Calculated properties

[HSE06] tetragonal Ru₄FeAl₅ (space group P4/mmm, No. 123), (110) surface plane, film 8.4 angstroms in thickness: net magnetization = 0.33 μB/atom
[LDA+U] orthorhombic Ca₂VO₄ (space group Pbam, No. 55), (010) surface plane, film 9.2 angstroms in thickness: net magnetization = 0.14 μB/atom
[r²SCAN] orthorhombic ZnVO₃ (space group Pnma, No. 62), (001) surface plane, film 7.5 angstroms in thickness: net magnetization = 0.20 μB/atom
[GGA-PBEsol] monoclinic Fe₅Pd (space group P2/m, No. 10): net magnetization = 2.23 μB/atom